Al₂B₂Fe₃ in Cmmm, No. 65, (110) surface plane, 11.4-Å-thick slab
functional: optB88-vdW
remark: doubtful: it includes the strain energy of another functional's geometry
specific surface energy: 2.98 J m⁻²